Calculated properties

compound, space group, theory, result, expt.
VO, P63/mmc, HSE06, volumetric mass density 5.57 g/cm3, VO (Fm-3m): density = 5.758 g/cm³
ZrNb5C6(131) surface, "C2/m, monoclinic", r²SCAN, surface energy 1.6 J m-2, -
Zn4BeO5, "P2_1, monoclinic", r²SCAN, volumetric mass density 5.51 g/cm3; energy above the convex hull of competing phases 28 meV per atom, -
ScWAs3, "Pnma, orthorhombic", r2SCAN+rVV10, magnetization M 0.0 Bohr magnetons per atom, -